DFT results

Calculations on Ru3V5 [Cmmm] with AM05 yield a density of states within about 0.4 eV of the Fermi level of 0.977 states/eV per atom.